Relaxed structures from a DFT study of these cases:
- an O vacancy with added 2 H near the interface of La-doped HfO2/SiO2 on Si(001)
- an O vacancy near the interface of La-doped HfO2/SiO2 on Si(001)

They can include metastable forms and reference structures, such as a clean host or a free molecule. Learned potentials proposed many of the starting structures, and made any amorphous part.

A periodic cell (H6Hf29La4O127Si122, charge +4), relaxed in r2SCAN:
288
Lattice="10.8885 0 0 0 10.8885 0 -0.2157 0.2866 38.3443" pbc="T T T"
Si 7.356 1.466 0.184
Si 6.447 6.538 0.327
Si 3.579 9.432 0.361
Si 9.254 3.915 0.509
Si 4.327 4.294 0.525
Si 1.693 6.978 0.511
Si 9.991 10.001 0.509
Si 0.739 0.91 0.646
Si 5.552 2.58 1.526
Si 5.361 8.268 1.533
Si 8.021 5.458 1.73
Si 0.011 8.161 1.666
Si 8.281 0.038 1.799
Si 10.793 2.737 1.829
Si 2.53 10.875 1.839
Si 2.82 5.472 1.879
Si 4.075 1.367 2.967
Si 9.471 6.823 2.997
Si 6.77 9.541 2.965
Si 6.752 4.003 3.064
Si 1.354 4.094 3.091
Si 4.131 6.928 3.122
Si 9.481 1.428 3.249
Si 1.277 9.469 3.198
Si 2.735 2.719 4.399
Si 5.439 5.45 4.412
Si 10.842 5.472 4.39
Si 8.123 8.182 4.367
Si 5.411 10.891 4.358
Si 8.092 2.76 4.531
Si 2.706 8.171 4.507
Si 10.847 10.891 4.515
Si 6.729 1.349 5.798
Si 1.376 1.367 5.799
Si 4.051 4.108 5.765
Si 9.51 4.127 5.798
Si 1.316 6.794 5.797
Si 6.814 6.802 5.767
Si 9.458 9.521 5.79
Si 4.081 9.56 5.788
Si -0.013 2.745 7.127
Si 5.392 2.743 7.138
Si 2.686 5.436 7.139
Si -0.037 8.181 7.135
Si 5.436 8.17 7.119
Si 8.117 10.884 7.138
Si 8.165 5.472 7.162
Si 2.729 10.9 7.163
Si 4.057 1.389 8.518
Si 9.495 1.369 8.467
Si 1.341 4.086 8.505
Si 6.781 4.092 8.486
Si 4.062 6.811 8.474
Si 9.52 6.83 8.512
Si 1.346 9.529 8.494
Si 6.78 9.53 8.501
Si 8.116 2.703 9.841
Si 0.003 5.471 9.848
Si 5.423 5.459 9.841
Si 8.144 8.176 9.85
Si 0.001 10.932 9.824
Si 5.444 10.922 9.846
Si 2.682 2.725 9.869
Si 2.706 8.152 9.854
Si 9.514 4.074 11.125
Si 9.518 9.571 11.141
Si 1.338 1.379 11.25
Si 4.062 4.083 11.189
Si 6.787 6.814 11.207
Si 4.082 9.553 11.16
Si 6.755 1.38 11.274
Si 1.37 6.784 11.252
Si 8.154 5.377 12.484
Si -0.01 8.238 12.492
Si 5.43 8.219 12.533
Si 8.191 10.894 12.548
Si 5.334 2.747 12.636
Si -0.055 2.783 12.558
Si 2.735 5.37 12.614
Si 2.761 10.893 12.552
Si 9.532 6.788 13.737
Si 9.507 1.4 13.916
Si 6.777 4.101 13.923
Si 4.108 6.817 13.874
Si 1.37 9.568 13.879
Si 6.817 9.563 13.911
Si 1.35 4.004 14.033
Si 3.967 1.378 14.074
Si 0.375 0.41 15.088
Si 0.279 5.793 15.078
Si 7.968 7.874 15.061
Si 2.529 7.965 15.144
Si 5.691 0.267 15.231
Si 7.889 2.496 15.224
Si 5.7 5.742 15.208
Si 2.042 2.125 15.383
O 1.386 6.886 15.636
O 6.84 6.859 15.719
O 6.786 1.383 15.759
H 5.079 5.193 16.447
O 8.896 8.375 16.366
H -0.033 10.848 16.444
O 10.457 5.347 16.509
O 8.527 3.191 16.595
O 3.22 8.5 16.57
O 5.108 10.445 16.615
O 2.084 2.299 17.1
Si 3.871 9.743 17.326
O 2.74 10.764 17.816
Si 9.027 8.227 17.92
Si 8.307 3.816 18.032
O 7.339 5.145 18.022
Si 10.606 5.537 18.061
Si 1.984 1.212 18.289
O 10.04 7.041 18.538
O 7.616 7.812 18.636
O 9.537 9.59 18.595
O 0.453 0.762 18.695
O 9.685 4.377 18.74
O 1.219 5.49 18.663
O 4.472 9.187 18.789
O 7.62 2.71 18.979
Si 6.967 6.365 18.966
O 5.374 6.59 19.104
Si 10.355 10.668 19.473
Si 4.434 7.794 19.632
O 2.621 1.671 19.737
O 5.601 1.111 19.765
O 2.931 7.23 19.804
Si 2.099 5.851 19.939
Si 6.56 2.34 20.106
O 3.189 4.691 20.216
O 9.342 0.594 20.401
O 5.721 3.725 20.454
O 7.668 5.998 20.472
O 0.281 9.609 20.492
Hf 4.665 10.594 20.811
O 5.137 8.418 20.975
O 2.81 9.808 21.027
Si 4.412 4.346 21.202
O 1.025 6.01 21.22
H 7.256 6.426 21.247
La 9.878 7.623 21.162
O 7.378 2.134 21.526
Hf 2.338 2.014 21.658
O 8.372 9.154 21.708
Si 1.385 9.88 21.711
O 1.136 3.531 21.838
Hf 8.292 0.32 22.017
O 5.057 5.605 21.997
O 6.253 10.53 22.069
O 1.079 0.501 22.281
O 3.961 0.834 22.317
O 3.89 3.298 22.306
Hf 6.496 8.548 22.513
Si 1.147 4.962 22.554
La 7.143 4.243 22.733
O 0.984 8.776 22.817
O 7.491 6.817 22.976
O 2.438 5.55 23.341
O 9.524 0.728 23.464
O 10.679 4.896 23.475
H 10.231 6.33 23.605
O 9.955 7.31 23.579
Hf 4.297 6.226 23.859
O 4.956 8.095 23.854
O 2.175 2.068 24.011
Hf 4.163 1.688 24.15
O 6.006 2.544 24.155
O 7.299 9.271 24.25
Hf 0.387 1.144 24.359
O 5.89 5.117 24.471
Hf 0.445 8.422 24.816
Hf 8.236 7.457 24.859
O 4.252 10.799 25.096
O 1.054 10.378 25.176
O 0.541 6.425 25.461
O 10.382 2.508 25.588
Hf 10.6 4.564 25.606
O 8.739 5.593 25.565
Hf 5.807 9.522 25.625
O 3.905 6.122 25.808
O 9.578 8.708 25.82
Hf 5.962 3.68 25.892
O 1.999 8.256 26.112
O 4.245 2.686 26.171
O 6.71 7.649 26.198
O 7.702 3.075 26.499
Hf 2.756 10.09 26.648
O 1.409 4.36 26.758
Hf 2.109 6.262 26.764
O 4.415 8.718 26.849
O 6.995 10.429 26.982
O 1.858 0.998 27.175
O 6.225 5.165 27.304
Hf 5.143 6.909 27.411
O 9.81 0.305 27.56
Hf 9.214 2.223 27.552
O 9.858 4.348 27.595
Hf 8.194 5.534 27.659
O 4.333 11.083 27.78
Hf 3.391 2.05 27.945
Hf 8.854 9.331 27.874
O 8.738 7.331 28.043
O 3.56 6.008 28.311
O 0.864 6.395 28.379
O 1.89 9.626 28.501
Hf 6.193 0.364 28.73
O -0.035 2.381 28.786
Hf 0.812 4.304 28.933
Hf 0.542 0.395 28.997
O 7.716 1.887 28.985
O 2.573 3.422 29.132
O 5.162 2.169 29.192
O 10.381 9.36 29.231
O 5.658 7.253 29.302
O 7.586 9.789 29.405
O 7.989 4.844 29.546
O 2.49 0.936 29.707
Hf 1.012 7.92 29.713
O 3.06 7.945 30.043
O 5.208 10.153 30.157
Hf 6.747 3.342 30.281
Hf 4.019 6.139 30.302
Hf 3.196 9.982 30.255
O 5.138 4.468 30.543
O 2.022 5.48 30.607
O 10.698 4.585 30.741
Hf 6.452 8.557 30.739
O 10.572 7.21 30.941
O 8.06 7.499 30.877
O -0.043 0.642 30.98
Hf 9.053 5.817 31.16
La 3.62 2.352 31.303
O 1.361 9.299 31.293
O 6.126 2.007 31.733
O 1.193 2.902 31.842
O 5.072 7.37 31.791
Si 1.306 4.623 31.859
O 7.881 4.164 31.971
La 9.693 9.098 31.951
O 3.319 10.82 32.052
Si 0.068 1.731 32.176
O 9.435 2.202 32.397
O 2.99 4.436 32.52
O 7.195 9.522 32.499
O 0.669 5.316 33.149
O 9.236 6.504 33.08
Si 8.527 3.273 33.199
O 3.042 7.837 33.349
Hf 2.203 9.616 33.254
Si 6.022 1.951 33.376
Si 4.593 7.398 33.38
O 0.581 1.121 33.603
O 4.79 3.031 33.625
O 5.743 0.432 33.83
Si 3.96 4.465 33.85
O 4.82 5.848 33.838
O 0.172 9.602 33.913
Si 6.443 9.831 33.944
O 7.369 2.528 34.029
Si 10.189 5.58 34.003
O 5.434 8.56 34.125
O 9.436 4.145 34.171
O 3.05 10.515 34.739
Si -0.014 11.005 34.801
O 9.375 0.54 35.203
O 3.159 4.41 35.196
O 7.401 9.852 35.234
O 10.562 6.16 35.422
O 2.72 1.967 35.95
Si 2.587 0.357 36.101
O 0.958 10.944 36.074
Si 8.243 10.807 36.27
Si 2.476 3.51 36.362
O 0.93 3.992 36.381
Si 0.126 5.359 36.773
O 7.236 0.948 37.028
O 9.117 9.965 37.332
O 3.449 10.643 37.318
H 6.877 7.337 37.432
O 1.046 6.409 37.535
O 9.689 4.97 37.565
H 0.94 1.727 37.68
O 3.214 3.841 37.722
O 8.059 3.06 38.199
O 5.117 5.69 38.181
O 2.444 8.441 38.244

A periodic cell (H6Hf29La4O127Si122, charge +4), relaxed in r2SCAN:
288
Lattice="10.8885 0 0 0 10.8885 0 -0.2157 0.2866 38.3443" pbc="T T T"
Si 7.375 1.457 0.117
Si 6.425 6.549 0.29
Si 3.569 9.451 0.279
Si 9.268 3.932 0.47
Si 4.294 4.295 0.519
Si 1.672 6.975 0.472
Si 9.968 10.009 0.471
Si 0.712 0.933 0.585
Si 5.556 2.588 1.524
Si 5.337 8.284 1.515
Si 8.019 5.48 1.698
Si -0.005 8.183 1.658
Si 2.517 0.018 1.774
Si 8.264 0.046 1.794
Si 10.783 2.741 1.822
Si 2.793 5.488 1.888
Si 4.054 1.383 2.936
Si 6.743 9.559 2.945
Si 6.751 4.025 3.032
Si 9.451 6.845 2.978
Si 1.328 4.109 3.083
Si 4.11 6.952 3.101
Si 9.458 1.445 3.227
Si 1.277 9.503 3.152
Si 2.716 2.732 4.396
Si 5.426 5.469 4.407
Si 10.815 5.494 4.393
Si 8.101 8.207 4.364
Si 5.382 10.912 4.355
Si 8.075 2.782 4.534
Si 2.684 8.203 4.503
Si 10.837 10.909 4.509
Si 1.349 1.394 5.793
Si 6.7 1.377 5.787
Si 4.029 4.131 5.751
Si 9.479 4.155 5.799
Si 1.29 6.826 5.784
Si 6.786 6.833 5.76
Si 9.438 9.548 5.777
Si 4.052 9.588 5.787
Si 10.847 2.773 7.143
Si 2.661 5.468 7.142
Si 5.408 8.199 7.134
Si 10.824 8.208 7.149
Si 8.092 10.915 7.146
Si 5.364 2.771 7.152
Si 8.13 5.503 7.178
Si 2.696 10.928 7.179
Si 4.023 1.422 8.526
Si 9.462 1.403 8.477
Si 1.31 4.123 8.506
Si 6.746 4.125 8.498
Si 4.029 6.841 8.481
Si 9.485 6.865 8.521
Si 1.31 9.563 8.505
Si 6.751 9.565 8.504
Si -0.038 0.077 9.858
Si 8.084 2.741 9.871
Si 2.643 2.761 9.891
Si -0.034 5.503 9.869
Si 5.382 5.488 9.873
Si 2.672 8.186 9.877
Si 8.114 8.217 9.878
Si 5.412 10.955 9.867
Si 4.014 4.113 11.215
Si 9.481 4.111 11.153
Si 6.751 6.852 11.222
Si 4.043 9.593 11.174
Si 9.474 9.618 11.178
Si 1.295 1.424 11.274
Si 6.716 1.418 11.292
Si 1.328 6.821 11.266
Si 8.114 5.418 12.522
Si -0.052 8.274 12.53
Si 10.791 2.825 12.612
Si 2.68 5.403 12.649
Si 5.394 8.263 12.557
Si 2.726 10.937 12.58
Si 8.15 10.951 12.605
Si 5.284 2.771 12.673
Si 9.486 6.832 13.773
Si 6.719 4.136 13.936
Si 4.06 6.858 13.871
Si 1.326 9.623 13.894
Si 6.769 9.608 13.938
Si 9.457 1.464 13.985
Si 3.921 1.409 14.118
Si 1.305 4.046 14.084
Si 0.332 0.45 15.133
Si 0.229 5.85 15.146
Si 7.918 7.923 15.11
Si 5.63 5.774 15.228
Si 2.507 8.028 15.167
Si 5.642 0.286 15.311
Si 7.821 2.576 15.315
Si 2.007 2.168 15.458
O 1.362 6.943 15.6
O 6.761 6.903 15.656
O 6.733 1.425 15.776
H 4.998 5.219 16.449
O 8.807 8.421 16.39
H 10.793 10.833 16.454
O 8.378 3.338 16.648
O 10.427 5.454 16.566
O 3.209 8.543 16.556
O 5.08 10.446 16.666
O 2.094 2.36 17.125
Si 3.824 9.763 17.404
O 2.673 10.821 17.723
O 7.222 5.357 18.012
Si 8.889 8.372 17.983
Si 8.141 4.015 18.093
Si 10.488 5.697 18.138
Si 1.959 1.252 18.335
O 9.412 9.804 18.468
O 0.402 0.859 18.618
O 9.917 7.192 18.55
O 7.463 7.974 18.634
O 9.562 4.513 18.75
O 1.091 5.664 18.757
O 4.341 9.199 18.852
O 7.413 2.926 19.011
Si 6.892 6.509 19.117
O 5.265 6.689 19.176
Si 10.29 10.77 19.428
O 5.615 1.138 19.816
O 2.625 1.64 19.766
Si 4.344 7.855 19.796
Si 2.019 5.857 20.05
O 3.128 4.695 20.11
O 2.843 7.261 20.055
Si 6.479 2.421 20.21
O 0.26 9.671 20.319
O 9.348 0.736 20.387
O 7.551 6.169 20.539
O 5.529 3.704 20.665
O 2.802 9.881 21.027
Hf 4.653 10.707 20.955
O 5.106 8.53 21.081
O 0.614 3.22 21.25
Si 4.197 4.405 21.289
H 9.617 4.951 21.387
O 1.001 5.811 21.373
La 9.803 7.591 21.399
O 7.416 2.28 21.542
O 8.405 9.33 21.598
Si 1.314 9.91 21.576
Hf 2.153 2.057 21.686
Si 0.055 4.526 21.947
Hf 8.314 0.47 22.035
O 4.801 5.713 22.039
O 6.271 10.646 22.179
O 1.013 0.47 22.267
O 3.916 1.023 22.325
O 3.416 3.542 22.393
La 7.189 4.675 22.442
Hf 6.682 8.638 22.455
O 0.864 8.746 22.575
H 2.318 7.439 22.719
O 7.681 6.971 22.975
O 9.543 0.742 23.5
O 10.651 4.316 23.497
O 2.524 7.137 23.616
O 10.068 7.306 23.632
Hf 4.461 6.489 23.913
O 5.238 8.252 23.945
O 2.014 2.071 23.973
O 5.769 2.728 24.016
Hf 4.053 1.769 24.235
O 7.509 9.334 24.236
O 6.124 5.318 24.397
Hf 0.392 0.983 24.459
Hf 0.736 8.136 24.642
Hf 8.478 7.506 24.851
O 1.28 10.159 25.021
O 4.338 10.885 25.137
O 0.743 6.162 25.363
Hf 10.627 4.442 25.53
O 8.873 5.615 25.607
Hf 5.97 9.626 25.557
O 10.38 2.343 25.685
Hf 5.992 3.775 25.75
O 4.016 5.993 25.771
O 9.843 8.606 25.891
O 4.273 2.744 26.199
O 2.025 8.079 26.304
O 7.641 2.98 26.385
O 7.038 7.874 26.422
Hf 2.786 9.97 26.587
O 4.536 8.717 26.679
O 1.426 4.178 26.78
Hf 2.207 6.073 26.778
O 7.003 10.657 26.923
O 1.897 0.941 27.025
O 6.35 5.236 27.209
Hf 5.284 6.958 27.35
Hf 9.165 2.129 27.444
O 9.811 11.093 27.526
O 9.839 4.218 27.561
Hf 8.305 5.554 27.638
Hf 8.918 9.195 27.773
Hf 3.363 2.013 27.914
O 4.237 10.964 27.963
O 9.026 7.226 28.219
O 3.735 5.982 28.255
O 0.999 6.229 28.424
O 1.864 9.622 28.438
Hf 6.244 0.385 28.71
O -0.103 2.267 28.769
Hf 0.748 4.136 28.849
Hf 0.513 0.32 28.969
O 7.708 1.891 28.987
O 2.57 3.416 29.121
O 5.146 2.164 29.167
O 5.772 7.289 29.239
O 10.396 9.316 29.232
O 7.612 9.736 29.291
O 8.025 4.83 29.53
Hf 1.086 7.881 29.621
O 2.407 0.958 29.663
O 3.16 7.993 29.882
Hf 3.302 10.028 30.038
Hf 4.096 6.164 30.227
O 5.311 10.191 30.199
Hf 6.767 3.353 30.252
O 5.152 4.468 30.562
O -0.065 4.641 30.703
Hf 6.515 8.574 30.675
O 2.23 5.585 30.818
O 10.663 7.22 30.918
O 8.131 7.529 30.878
O -0.059 0.573 31
Hf 9.121 5.846 31.076
O 1.445 9.279 31.183
La 3.637 2.338 31.251
O 6.162 2.004 31.709
O 1.2 2.878 31.73
O 5.128 7.381 31.732
La 9.763 9.153 31.778
O 7.909 4.191 31.949
Si 1.371 4.613 31.855
O 3.382 10.818 31.917
Si 0.084 1.736 32.121
O 9.465 2.24 32.335
O 7.271 9.537 32.474
O 2.94 4.222 32.67
O 9.267 6.465 33.026
Hf 2.27 9.614 33.075
Si 8.549 3.286 33.154
O 0.693 5.238 33.172
Si 6.074 1.924 33.339
Si 4.637 7.384 33.303
O 3.094 7.848 33.309
O 0.584 1.208 33.597
O 4.873 3.001 33.672
O 5.788 0.409 33.819
O 4.827 5.825 33.76
O 0.252 9.643 33.818
Si 4.02 4.414 33.858
Si 6.486 9.806 33.883
O 7.433 2.48 33.995
Si 10.196 5.55 33.95
O 5.492 8.524 34.085
O 9.427 4.132 34.191
O 3.068 10.557 34.626
Si 0.045 11.01 34.718
O 9.429 0.495 35.2
O 7.402 9.826 35.231
O 3.36 4.423 35.308
O 10.556 6.156 35.386
Si 2.615 0.347 35.989
O 2.766 1.963 35.985
O 0.99 10.952 36.034
Si 8.272 10.779 36.202
Si 2.537 3.512 36.342
O 0.993 4.009 36.327
Si 0.151 5.351 36.693
O 7.289 0.945 37.007
O 3.461 10.609 37.241
O 9.087 9.941 37.339
H 6.834 7.347 37.391
O 9.741 4.942 37.545
O 1.037 6.4 37.521
H 0.855 1.765 37.613
O 3.145 3.808 37.798
O 8.044 3.082 38.214
O 5.085 5.696 38.201
O 2.434 8.439 38.256

A periodic cell (H6Hf29La4O127Si122, charge +3, net moment 1 μB), relaxed in r2SCAN:
288
Lattice="10.8885 0 0 0 10.8885 0 -0.2157 0.2866 38.3443" pbc="T T T"
Si 7.354 1.464 0.173
Si 6.434 6.549 0.333
Si 3.569 9.436 0.363
Si 9.251 3.919 0.502
Si 4.32 4.297 0.53
Si 1.679 6.98 0.507
Si 9.982 10.004 0.511
Si 0.724 0.916 0.644
Si 5.546 2.585 1.525
Si 5.345 8.276 1.541
Si 8.016 5.466 1.723
Si 0.002 8.167 1.67
Si 8.27 0.044 1.798
Si 10.779 2.741 1.833
Si 2.517 10.883 1.836
Si 2.806 5.476 1.877
Si 4.059 1.38 2.968
Si 9.455 6.836 3
Si 6.753 9.555 2.97
Si 6.741 4.016 3.063
Si 1.335 4.105 3.095
Si 4.11 6.937 3.128
Si 1.262 9.483 3.202
Si 9.461 1.439 3.254
Si 2.717 2.732 4.402
Si 5.422 5.462 4.412
Si 10.824 5.485 4.395
Si 8.104 8.195 4.37
Si 5.391 10.907 4.362
Si 8.074 2.775 4.536
Si 2.687 8.185 4.513
Si 10.827 10.904 4.519
Si 1.355 1.383 5.805
Si 6.706 1.367 5.805
Si 4.03 4.125 5.769
Si 9.489 4.145 5.806
Si 1.293 6.811 5.805
Si 6.793 6.818 5.773
Si 9.435 9.536 5.796
Si 4.06 9.578 5.796
Si -0.036 2.763 7.134
Si 5.367 2.761 7.146
Si 2.664 5.454 7.145
Si 5.415 8.188 7.125
Si 10.826 8.198 7.143
Si 8.092 10.901 7.144
Si 8.143 5.493 7.171
Si 2.706 10.919 7.172
Si 4.028 1.411 8.532
Si 9.467 1.389 8.474
Si 1.316 4.107 8.514
Si 6.755 4.115 8.493
Si 4.037 6.833 8.48
Si 9.492 6.855 8.529
Si 1.317 9.551 8.503
Si 6.752 9.552 8.512
Si 8.086 2.724 9.847
Si 5.397 5.482 9.848
Si -0.03 10.954 9.835
Si 2.651 2.748 9.886
Si -0.022 5.492 9.86
Si 2.68 8.176 9.859
Si 8.116 8.206 9.869
Si 5.415 10.944 9.861
Si 9.483 4.094 11.133
Si 4.035 4.111 11.201
Si 6.754 6.839 11.221
Si 4.046 9.58 11.174
Si 9.484 9.609 11.166
Si 1.298 1.403 11.267
Si 6.724 1.409 11.288
Si 1.348 6.811 11.26
Si 8.122 5.397 12.49
Si 5.393 8.246 12.546
Si -0.036 8.263 12.496
Si 10.789 2.805 12.58
Si 2.714 5.401 12.628
Si 2.722 10.92 12.57
Si 8.159 10.943 12.581
Si 5.299 2.773 12.651
Si 9.506 6.809 13.73
Si 6.741 4.131 13.936
Si 4.077 6.851 13.903
Si 1.326 9.595 13.896
Si 6.776 9.597 13.919
Si 9.457 1.457 13.979
Si 1.32 4.031 14.031
Si 3.92 1.414 14.092
Si 7.96 7.918 15.048
Si 0.333 0.438 15.111
Si 0.243 5.808 15.082
Si 5.64 0.295 15.242
Si 5.69 5.782 15.225
Si 2.482 7.994 15.166
Si 7.821 2.557 15.302
Si 1.98 2.16 15.407
O 1.341 6.906 15.644
O 6.855 6.881 15.707
O 6.728 1.413 15.778
O 8.925 8.46 16.299
H 5.093 5.224 16.469
O 10.431 5.315 16.497
H -0.052 10.893 16.479
O 3.162 8.54 16.584
O 5.043 10.477 16.614
O 8.338 3.27 16.71
O 1.955 2.351 17.113
Si 3.791 9.806 17.331
O 2.642 10.836 17.743
Si 8.989 8.301 17.865
Si 10.557 5.569 18.048
Si 8.213 3.888 18.17
Si 1.901 1.258 18.313
O 7.256 5.207 18.255
O 9.969 7.076 18.462
O 7.533 7.922 18.464
O 9.529 9.639 18.564
O 1.154 5.52 18.675
O 0.408 0.775 18.809
O 9.639 4.443 18.778
O 4.363 9.28 18.803
O 5.251 6.715 18.941
Si 6.864 6.557 19.037
O 7.678 2.753 19.191
Si 4.315 7.845 19.586
Si 10.302 10.647 19.558
O 2.605 1.749 19.707
O 5.613 1.07 19.812
O 2.818 7.281 19.767
Si 2.064 5.862 19.942
Si 6.536 2.301 20.224
O 3.184 4.725 20.179
O 5.696 3.714 20.435
O 9.259 0.558 20.477
O 7.362 6.554 20.599
O 0.199 9.567 20.57
O 2.733 9.946 20.948
Hf 4.652 10.553 20.853
O 5.008 8.416 20.952
La 9.71 7.386 21.084
Si 4.393 4.35 21.186
O 1.038 6.002 21.252
Hf 2.324 1.992 21.64
O 7.26 2.071 21.698
O 8.367 9.091 21.677
Si 1.349 9.881 21.724
O 1.143 3.517 21.812
O 5.011 5.672 21.895
Hf 8.237 0.197 22.102
O 6.218 10.368 22.103
La 7.447 4.694 22.208
O 1.027 0.51 22.301
O 3.862 3.294 22.278
Hf 6.559 8.31 22.315
O 3.955 0.824 22.361
Si 1.169 4.936 22.559
O 1.19 8.809 22.906
O 7.583 6.777 23.158
H 6.419 2.123 23.276
O 2.469 5.505 23.354
O 9.489 0.586 23.548
O 10.738 4.844 23.52
H 10.281 6.368 23.597
O 10.051 7.345 23.574
Hf 4.363 6.117 23.81
O 5.051 7.981 23.817
O 2.113 2.057 24.033
Hf 4.025 1.569 24.22
O 6.03 2.134 24.177
O 5.942 4.877 24.23
O 7.35 9.206 24.157
Hf 0.346 1.075 24.377
Hf 0.552 8.404 24.811
Hf 8.34 7.511 24.878
O 4.194 10.684 25.09
O 1.105 10.363 25.234
O 0.604 6.399 25.473
Hf 5.848 9.431 25.5
O 10.416 2.477 25.609
Hf 10.634 4.552 25.586
O 8.824 5.616 25.603
Hf 6.074 3.661 25.771
O 4.011 6.022 25.787
O 9.69 8.746 25.85
O 4.347 2.657 26.122
O 2.095 8.202 26.114
O 6.777 7.62 26.184
O 7.782 3.009 26.39
Hf 2.193 6.198 26.727
Hf 2.813 10.039 26.659
O 1.455 4.313 26.755
O 4.489 8.671 26.828
O 7.017 10.365 26.919
O 1.923 0.98 27.182
O 6.298 5.107 27.206
Hf 5.211 6.87 27.371
Hf 9.268 2.216 27.514
O 9.865 0.297 27.551
O 9.894 4.327 27.613
Hf 8.254 5.541 27.637
Hf 8.91 9.329 27.835
O 4.375 11.062 27.754
Hf 3.461 2.037 27.913
O 8.797 7.331 28.05
O 3.631 5.97 28.289
O 0.948 6.364 28.356
O 1.933 9.601 28.511
Hf 6.241 0.326 28.666
O 0.017 2.36 28.783
O 7.745 1.875 28.931
Hf 0.866 4.277 28.913
Hf 0.6 0.387 28.973
O 2.63 3.392 29.114
O 5.208 2.136 29.171
O 10.428 9.353 29.225
O 5.728 7.206 29.275
O 7.631 9.781 29.378
O 8.007 4.833 29.526
O 2.551 0.911 29.701
Hf 1.063 7.894 29.676
O 3.11 7.915 30.02
O 5.249 10.125 30.116
Hf 6.788 3.311 30.245
Hf 4.075 6.115 30.268
Hf 3.241 9.956 30.252
O 5.175 4.433 30.528
O 2.081 5.444 30.595
O -0.144 4.574 30.732
Hf 6.495 8.54 30.703
O 10.614 7.192 30.905
O 8.111 7.498 30.863
O 0.02 0.608 30.976
Hf 9.09 5.802 31.125
La 3.667 2.338 31.271
O 1.413 9.253 31.291
O 6.166 1.987 31.713
O 1.231 2.882 31.823
Si 1.347 4.602 31.842
O 5.117 7.354 31.768
O 7.923 4.139 31.942
La 9.747 9.116 31.864
O 3.365 10.785 32.053
Si 0.108 1.712 32.159
O 9.465 2.166 32.351
O 3.025 4.399 32.522
O 7.234 9.513 32.474
O 9.268 6.453 33.049
O 0.723 5.299 33.142
Si 8.569 3.244 33.161
Hf 2.238 9.585 33.241
O 3.086 7.812 33.345
Si 6.064 1.931 33.353
Si 4.639 7.376 33.355
O 0.6 1.134 33.606
O 4.837 3.01 33.62
O 5.778 0.415 33.812
Si 4.003 4.442 33.838
O 4.863 5.825 33.818
O 0.199 9.604 33.884
Si 6.482 9.814 33.916
O 7.415 2.503 34.004
Si 10.227 5.545 33.972
O 9.496 4.096 34.138
O 5.478 8.538 34.104
O 3.066 10.501 34.737
Si 0.008 10.997 34.782
O 9.398 0.528 35.2
O 3.215 4.393 35.197
O 7.421 9.844 35.225
O 10.567 6.135 35.399
O 2.733 1.958 35.956
Si 2.598 0.346 36.091
O 0.97 10.935 36.066
Si 8.258 10.802 36.257
Si 2.501 3.507 36.351
O 0.958 3.999 36.364
Si 0.134 5.353 36.756
O 7.252 0.948 37.018
O 9.115 9.961 37.337
O 3.452 10.639 37.321
H 6.858 7.354 37.438
O 1.029 6.419 37.528
O 9.702 4.95 37.553
H 0.912 1.729 37.672
O 3.214 3.84 37.726
O 8.047 3.068 38.198
O 5.105 5.7 38.189
O 2.431 8.445 38.248
